Simulation summary

Within r²SCAN, an O atom (neighbours In at 2.16 Å (which has 5 O), In at 2.18 Å (5 O), In at 2.24 Å (5 O), In at 2.44 Å (6 O); 2.33 Å from the defect) at an O vacancy holding one H (charge +1; as H on metal; the missing O was bonded to 2 In and 1 Ga; nearest metals Ga at 1.9 Å, In at 2.3 Å, In at 2.6 Å, In at 3.2 Å and In at 3.4 Å) in amorphous ternary oxide containing indium and gallium in a mole ratio of 2 to 1 (remark: such values missed their lab check; a learned potential made the glass) is found to have a nuclear quadrupole coupling constant C_Q of ¹⁷O of 2.58 MHz and a quadrupole asymmetry parameter η of 0.45. Within HSE06 on r2SCAN geometries, an O atom (bonded to 2 Ga and 1 Zn; 3.60 Å from the defect) at an O vacancy (charge +2; the missing O was bonded to 3 Ga; nearest metals Ga at 1.9 Å, Ga at 2.8 Å, Ga at 2.9 Å, Ga at 3.1 Å and Ga at 3.6 Å) in amorphous ternary oxide containing gallium and zinc in a mole ratio of 5 to 1 (remark: such values missed their lab check; a learned potential made the glass; includes a lasting rearrangement of the glass) is found to have a nuclear quadrupole coupling constant C_Q of ¹⁷O of 5.16 MHz. An O atom (bonded to 2 In and 2 Zn; 3.55 Å from the defect) at interstitial H (charge -1; as a hydroxyl; nearest metals In at 2.7 Å, Zn at 2.7 Å, Ga at 2.8 Å, Zn at 2.8 Å and Zn at 3.3 Å) in amorphous mixed oxide of indium, gallium and zinc in the atomic proportions 5:1:6 was studied in HSE06 on r2SCAN geometries (remark: such values missed their lab check; a learned potential made the glass; it may ionize in a larger cell; metals trap two of the electrons, and in HSE06 such forms are almost never as stable as charge +1), where its nuclear quadrupole coupling constant C_Q of ¹⁷O equals -2.32 MHz. An O atom (bonded to 1 Ga and 2 Zn; 3.26 Å from the defect) at an O vacancy (charge +2; the missing O was bonded to 1 In and 2 Zn; nearest metals Zn at 1.9 Å, Zn at 2.2 Å, Zn at 2.6 Å, In at 3.0 Å and In at 3.4 Å) in amorphous In-Ga-Zn oxide (In:Ga:Zn = 1:1:4) was studied in LAK on r2SCAN geometries (remark: such values missed their lab check; a learned potential made the glass), where its nuclear quadrupole coupling constant C_Q of ¹⁷O equals 3.53 MHz. An O atom (bonded to 2 In and 1 Ga at 1.84 to 2.17 Å) in amorphous In-Ga-Zn oxide (In:Ga:Zn = 2:1:3) (defect-free, quenched sample 6) was studied in r²SCAN (remark: such values missed their lab check; a learned potential made the glass), where its nuclear quadrupole coupling constant C_Q of ¹⁷O equals 4.48 MHz and its quadrupole asymmetry parameter η equals 0.44. Within LAK on r2SCAN geometries, an O atom (bonded to 1 Ga and 3 Zn; 3.13 Å from the defect) at an O vacancy holding two H (charge 0; as two H on metals; the missing O was bonded to 4 Zn; nearest metals Zn at 1.8 Å, Zn at 2.1 Å, Zn at 2.4 Å, Zn at 2.8 Å and Ga at 3.4 Å) in amorphous mixed oxide of indium, gallium and zinc in the atomic proportions 1:3:6 (remark: such values missed their lab check; a learned potential made the glass) is found to have a nuclear quadrupole coupling constant C_Q of ¹⁷O of 2.54 MHz. Within r²SCAN, an O atom (bonded to 1 In, 1 Ga and 2 Zn at 1.86 to 2.15 Å) in amorphous mixed oxide of indium, gallium and zinc in the atomic proportions 1:2:1 (defect-free, quenched sample 5) (remark: such values missed their lab check; a learned potential made the glass) is found to have a nuclear quadrupole coupling constant C_Q of ¹⁷O of -2.89 MHz and a quadrupole asymmetry parameter η of 0.65. Within LAK on r2SCAN geometries, an O atom (bonded to 2 In and 1 Zn; to 2 In, 1 Ga and 1 Zn without the defect; 3.52 Å from the defect) at interstitial H (charge +1; as a hydroxyl; nearest metals In at 2.6 Å, In at 2.7 Å, Ga at 2.7 Å, In at 2.8 Å and In at 3.0 Å) in amorphous In-Ga-Zn oxide (In:Ga:Zn = 2:1:2) (remark: such values missed their lab check; a learned potential made the glass) is found to have a nuclear quadrupole coupling constant C_Q of ¹⁷O of 3.43 MHz. Within HSE06 on r2SCAN geometries, an O atom (bonded to 4 In at 2.08 to 2.53 Å) in amorphous ternary oxide containing indium and zinc in a mole ratio of 5 to 1 (defect-free, quenched sample 6) (remark: such values missed their lab check; a learned potential made the glass) is found to have a nuclear quadrupole coupling constant C_Q of ¹⁷O of 3.39 MHz. Within r²SCAN, an O atom (bonded to 2 In and 2 Zn; 3.00 Å from the defect) at an O vacancy holding one H (charge -1; as H on metal; the missing O was bonded to 1 In and 3 Zn; nearest metals Zn at 1.3 Å, In at 2.0 Å, Zn at 2.1 Å, Zn at 2.3 Å and Zn at 3.1 Å) in amorphous ternary oxide containing indium and zinc in a mole ratio of 1 to 3 (remark: such values missed their lab check; a learned potential made the glass; it may ionize in a larger cell; metals trap two of the electrons, and in HSE06 such forms are almost never as stable as charge +1) is found to have a nuclear quadrupole coupling constant C_Q of ¹⁷O of 4.00 MHz and a quadrupole asymmetry parameter η of 0.19. An O atom (bonded to 1 In and 2 Ga; 3.83 Å from the defect) at an O vacancy (charge +2; the missing O was bonded to 2 In and 1 Ga; nearest metals Ga at 2.2 Å, In at 2.5 Å, Ga at 2.5 Å, In at 2.9 Å and In at 3.5 Å) in amorphous ternary oxide containing indium and gallium in a mole ratio of 1 to 2 was studied in LAK on r2SCAN geometries (remark: such values missed their lab check; a learned potential made the glass), where its nuclear quadrupole coupling constant C_Q of ¹⁷O equals 3.11 MHz. Within r²SCAN, an O atom (bonded to 3 In and 1 Ga at 1.91 to 2.49 Å) in amorphous ternary oxide containing indium and gallium in a mole ratio of 3 to 1 (defect-free, quenched sample 6) (remark: such values missed their lab check; a learned potential made the glass) is found to have a nuclear quadrupole coupling constant C_Q of ¹⁷O of -1.09 MHz and a quadrupole asymmetry parameter η of 0.71. An O atom (bonded to 1 In and 2 Ga; 3.93 Å from the defect) at an O vacancy with one H 6.0 Å away (charge -1; as H on metal; the missing O was bonded to 1 In and 2 Ga; the metals nearest to the vacant site are In at 2.0 Å, Zn at 2.3 Å, Ga at 2.5 Å, Ga at 3.0 Å and In at 3.1 Å) in amorphous mixed oxide of indium, gallium and zinc in the atomic proportions 2:3:1 was studied in LAK on r2SCAN geometries (remark: such values missed their lab check; a learned potential made the glass; it may ionize in a larger cell; metals trap two of the electrons, and in HSE06 such forms are almost never as stable as charge +1), where its nuclear quadrupole coupling constant C_Q of ¹⁷O equals 5.01 MHz. Within HSE06 on r2SCAN geometries, an O atom (bonded to 1 In, 1 Ga and 1 Zn; 1.77 Å from the defect) at interstitial H (charge +1; as a hydroxyl; nearest metals Ga at 2.5 Å, In at 2.7 Å, Zn at 2.8 Å, Ga at 3.1 Å and In at 3.1 Å) in amorphous mixed oxide of indium, gallium and zinc in the atomic proportions 3:2:1 (remark: such values missed their lab check; a learned potential made the glass; includes a lasting rearrangement of the glass) is found to have a nuclear quadrupole coupling constant C_Q of ¹⁷O of 4.00 MHz. An O atom (bonded to 2 In and 2 Zn; 3.28 Å from the defect) at two interstitial H from a split H2 (charge 0; as one H on metal and a hydroxyl; the metals nearest to either H are Zn at 1.6 Å, Zn at 2.4 Å, Zn at 2.5 Å, In at 2.6 Å and In at 2.7 Å) in amorphous ternary oxide containing indium and zinc in a mole ratio of 1 to 5 was studied in LAK on r2SCAN geometries (remark: such values missed their lab check; a learned potential made the glass; includes a lasting rearrangement of the glass), where its nuclear quadrupole coupling constant C_Q of ¹⁷O equals -2.87 MHz. Within r²SCAN, an O atom (bonded to 1 In, 1 Ga and 1 Zn; 3.83 Å from the defect) at an O vacancy (charge +2; the missing O was bonded to 2 Ga and 2 Zn; nearest metals Ga at 2.0 Å, Zn at 2.4 Å, Ga at 2.8 Å, Zn at 2.9 Å and Zn at 3.3 Å) in amorphous In-Ga-Zn oxide (In:Ga:Zn = 1:4:1) (remark: such values missed their lab check; a learned potential made the glass) is found to have a nuclear quadrupole coupling constant C_Q of ¹⁷O of 6.40 MHz and a quadrupole asymmetry parameter η of 0.45. An O atom (bonded to 1 In and 3 Zn at 1.97 to 2.11 Å) in amorphous In-Zn oxide (In:Zn = 2:1) (defect-free, quenched sample 4) was studied in r²SCAN (remark: such values missed their lab check; a learned potential made the glass), where its nuclear quadrupole coupling constant C_Q of ¹⁷O equals 2.18 MHz and its quadrupole asymmetry parameter η equals 0.71. Within r²SCAN, an O atom (bonded to 1 Ga and 2 Zn; to 1 In and 2 Zn without the defect; 2.90 Å from the defect) at an O vacancy holding two H (charge 0; as two H on metals; the missing O was bonded to 1 In, 1 Ga and 1 Zn; nearest metals Ga at 1.7 Å, Zn at 2.0 Å, In at 2.6 Å, Zn at 3.0 Å and In at 3.6 Å) in low-density a-InGaZnO4 (ρ = 5.24 g/cm³) (remark: such values missed their lab check; a learned potential made the glass; includes a lasting rearrangement of the glass) is found to have a nuclear quadrupole coupling constant C_Q of ¹⁷O of 4.00 MHz and a quadrupole asymmetry parameter η of 0.22. Within r²SCAN, an O atom (bonded to 3 Ga; 3.98 Å from the defect) at interstitial H (charge -1; as a hydroxyl; nearest metals Ga at 2.5 Å, Ga at 2.5 Å, Ga at 2.6 Å, Ga at 2.6 Å and Ga at 3.0 Å) in amorphous ternary oxide containing indium and gallium in a mole ratio of 1 to 5 (remark: such values missed their lab check; a learned potential made the glass; metals trap two of the electrons, and in HSE06 such forms are almost never as stable as charge +1) is found to have a nuclear quadrupole coupling constant C_Q of ¹⁷O of 4.21 MHz and a quadrupole asymmetry parameter η of 0.57. An O atom (bonded to 3 Ga; 3.44 Å from the defect) (the lower in coupling of 2 such) at an O vacancy (charge +2; the missing O was bonded to 3 Ga; nearest metals Ga at 2.1 Å, Ga at 2.2 Å, Ga at 3.0 Å, Ga at 3.1 Å and Ga at 3.3 Å) in amorphous Ga2O3 (a-Ga2O3) was studied in HSE06 on r2SCAN geometries (remark: such values missed their lab check; a learned potential made the glass), where its nuclear quadrupole coupling constant C_Q of ¹⁷O equals 5.28 MHz. An O atom (bonded to 4 In at 2.14 to 2.41 Å) in amorphous In-Ga-Zn oxide (In:Ga:Zn = 3:1:1) (defect-free, quenched sample 6) was studied in HSE06 on r2SCAN geometries (remark: such values missed their lab check; a learned potential made the glass), where its nuclear quadrupole coupling constant C_Q of ¹⁷O equals 3.62 MHz. An O atom (bonded to 1 In, 1 Ga and 1 Zn at 1.83 to 2.13 Å) in amorphous mixed oxide of indium, gallium and zinc in the atomic proportions 4:1:1 (defect-free, quenched sample 6) was studied in HSE06 on r2SCAN geometries (remark: such values missed their lab check; a learned potential made the glass), where its nuclear quadrupole coupling constant C_Q of ¹⁷O equals -4.16 MHz. An O atom (bonded to 1 Ga and 3 Zn at 1.92 to 2.03 Å) in amorphous ternary oxide containing gallium and zinc in a mole ratio of 1 to 2 (defect-free, quenched sample 5) was studied in HSE06 on r2SCAN geometries (remark: such values missed their lab check; a learned potential made the glass), where its nuclear quadrupole coupling constant C_Q of ¹⁷O equals 1.88 MHz. Within HSE06 on r2SCAN geometries, an O atom (bonded to 1 Ga and 2 Zn; 3.22 Å from the defect) at an O vacancy (charge +2; the missing O was bonded to 1 Ga and 3 Zn; nearest metals Zn at 2.1 Å, Zn at 2.3 Å, Ga at 2.9 Å, Zn at 2.9 Å and Zn at 3.4 Å) in amorphous mixed oxide of indium, gallium and zinc in the atomic proportions 1:1:2 (remark: such values missed their lab check; a learned potential made the glass) is found to have a nuclear quadrupole coupling constant C_Q of ¹⁷O of 5.04 MHz. An O atom (bonded to 2 Ga and 1 Zn; 3.38 Å from the defect) at interstitial H (charge -1; as a hydroxyl; nearest metals Ga at 2.4 Å, Zn at 2.7 Å, Ga at 2.8 Å, Ga at 3.0 Å and Ga at 3.0 Å) in amorphous ternary oxide containing gallium and zinc in a mole ratio of 2 to 1 was studied in r²SCAN (remark: such values missed their lab check; a learned potential made the glass; metals trap two of the electrons), where its nuclear quadrupole coupling constant C_Q of ¹⁷O equals 6.00 MHz and its quadrupole asymmetry parameter η equals 0.40. Within r²SCAN, an O atom (bonded to 2 In and 2 Zn; 2.98 Å from the defect) at interstitial H (charge -1; as H on metal; nearest metals In at 1.9 Å, Zn at 2.0 Å, In at 2.2 Å, In at 3.2 Å and In at 3.2 Å) in amorphous In-Zn oxide (In:Zn = 1:2) (remark: such values missed their lab check; a learned potential made the glass; usually not the lowest form at this charge) is found to have a nuclear quadrupole coupling constant C_Q of ¹⁷O of 2.01 MHz and a quadrupole asymmetry parameter η of 0.63. An O atom (bonded to 2 In and 2 Zn; 3.03 Å from the defect) at interstitial H (charge -1; as H on metal; nearest metals In at 1.9 Å, Zn at 2.0 Å, In at 2.2 Å, In at 3.0 Å and In at 3.4 Å) in amorphous ternary oxide containing indium and zinc in a mole ratio of 1 to 1 was studied in HSE06 on r2SCAN geometries (remark: such values missed their lab check; a learned potential made the glass; usually not the lowest form at this charge; includes a lasting rearrangement of the glass), where its nuclear quadrupole coupling constant C_Q of ¹⁷O equals 3.01 MHz. An O atom (bonded to 1 Ga and 2 Zn at 1.80 to 1.94 Å) in amorphous ternary oxide containing gallium and zinc in a mole ratio of 1 to 1 (defect-free, quenched sample 8) was studied in r²SCAN (remark: such values missed their lab check; a learned potential made the glass), where its nuclear quadrupole coupling constant C_Q of ¹⁷O equals 4.08 MHz and its quadrupole asymmetry parameter η equals 0.46. An O atom (bonded to 3 In and 1 Zn; 2.40 Å from the defect) at interstitial H (charge -1; as H on metal; nearest metals In at 1.8 Å, In at 2.0 Å, Zn at 2.5 Å, Zn at 2.7 Å and In at 2.9 Å) in amorphous mixed oxide of indium, gallium and zinc in the atomic proportions 5:1:3 was studied in r²SCAN (remark: such values missed their lab check; a learned potential made the glass; usually not the lowest form at this charge), where its nuclear quadrupole coupling constant C_Q of ¹⁷O equals -2.69 MHz and its quadrupole asymmetry parameter η equals 0.64. Within HSE06 on r2SCAN geometries, an O atom (bonded to 3 In and 1 Ga at 1.85 to 2.51 Å) in amorphous ternary oxide containing indium and gallium in a mole ratio of 1 to 1 (defect-free, quenched sample 6) (remark: such values missed their lab check; a learned potential made the glass) is found to have a nuclear quadrupole coupling constant C_Q of ¹⁷O of -3.97 MHz. Within r²SCAN, an O atom (bonded to 4 In; 2.68 Å from the defect) at an O vacancy with one H 3.1 Å away (charge -1; as H on metal; the missing O was bonded to 4 In; the metals nearest to the vacant site are In at 1.7 Å, In at 1.9 Å, In at 2.2 Å, In at 3.1 Å and In at 3.7 Å) in amorphous mixed oxide of indium, gallium and zinc in the atomic proportions 10:1:1 (remark: such values missed their lab check; a learned potential made the glass; it may ionize in a larger cell; metals trap two of the electrons, and in HSE06 such forms are almost never as stable as charge +1) is found to have a nuclear quadrupole coupling constant C_Q of ¹⁷O of 1.48 MHz and a quadrupole asymmetry parameter η of 0.54. An O atom (bonded to 1 In, 1 Ga and 2 Zn; 3.97 Å from the defect) at interstitial H (charge +1; as a hydroxyl; nearest metals In at 2.6 Å, In at 2.7 Å, In at 2.8 Å, In at 2.9 Å and Ga at 3.1 Å) in amorphous mixed oxide of indium, gallium and zinc in the atomic proportions 4:2:3 was studied in HSE06 on r2SCAN geometries (remark: such values missed their lab check; a learned potential made the glass), where its nuclear quadrupole coupling constant C_Q of ¹⁷O equals -2.61 MHz.